Simulation summary

otherwise clean InAs(110) surface, reaction AsH3(g) + Cl* → AsH2* + HCl(g) (exchange with a surface group; the molecule's H atom bonds to the surface group's Cl atom, and the rest of the molecule stays on the surface) at a surface In atom, a neighbouring As bears H, 1.57 nm² cell
functional: rev-vdW-DF2//r2SCAN+rVV10
remark: not checked against measurements
adsorption energy before reaction (negative if bound): -0.46 eV
reaction energy after desorption of the gaseous product, relative to the separated reactants: 0.73 eV

α-Al2O3, silicon-on-aluminum substitution neighboring a zinc-on-aluminum substitution, charge +1, spin 1/2, about C1 symmetry, nucleus: Zn with 6 O at 1.92 to 2.24 Å, part of the defect, 2.07 Å from the atom with the most spin
functional: HSE06
quadrupole coupling constant of ⁶⁷Zn: -30.9 MHz
nuclear quadrupole coupling asymmetry η: 0.28
Voronoi atomic spin population ρ: 0.136 electrons
net s-electron spin within the atom's projector augmented-wave sphere: -0.018 electrons
p-orbital spin population in the atom's PAW sphere: -0.018 electrons
integrated d spin density inside the atomic PAW sphere: 0.173 electrons